The (110) surface of LaSc2Ni [P4/mmm] (11.4 Å film) was studied in r2SCAN meta-GGA, where its density of electronic states g(E) within roughly 0.2 eV on either side of the Fermi level equals 1.247 states/eV per atom. the InAu2Sb(11-20) surface [P-6m2] (6.5 Å film) was studied in MS-B86bl (remark: doubtful), where its density of electronic states g(E) within roughly 0.2 eV on either side of the Fermi level equals 0.487 states/eV per atom.